DFT results

## rhombohedral Ba4Hf3PoO12 in R-3, no. 148
r2SCAN results
effective mass of electrons: 1.54 m0

## tetragonal ThPdAg in I4/mmm, no. 139
PBE results
formation energy: -0.47 eV/atom

## monoclinic AgAuCl4 in C2/c, no. 15
r2SCAN+rVV10 results
formation energy: -0.57 eV/atom

## La8O8Te3Se in P4/mmm
r2SCAN results
cell volume per atom: 22.0 Å³/atom

## NbP4 in C2/c
a learned potential, Reuss's bound at 300 K, on a structure that the potential relaxed and DFT didn't results
KR (300 K, MLIP): 127.7 GPa

## rhombohedral ordered Zr0.5Ti0.5N in R-3m, no. 166
r2SCAN results
mass density: 6.42 g/cm3
density of states at the Fermi level: 0.402 per eV per atom

## trigonal ZnB2N2 in P-3m1, no. 164, wavelength: 633, thickness: 10
PBEsol, from the optical spectrum results
Drude plasma frequency: 3.94 eV

## hexagonal AcZn3N3 in P63/m, no. 176
DD-RSH-CAM with spin-orbit coupling results
computed bandgap difference (lowest direct − fundamental, DD-RSH-CAM): 0.00 eV

## LuIn6P7S28 in I-4
r2SCAN+rVV10 results
highest thin-film figure of merit for energy harvesting (e31,f²/ε): 2.9 GPa

## tetragonal CaNi2P2 in I4/mmm, no. 139
r2SCAN, from the Fermi surface results
mean free-carrier plasma frequency ωpl: 4.74 eV

## cubic Mn3GaN in Pm-3m, no. 221
r2SCAN results
vF (rms): 4.29 10⁵ m/s

## cubic Y2PdIn in Fm-3m, no. 225
r2SCAN, from the optical spectrum results
Drude plasma frequency: 4.65 eV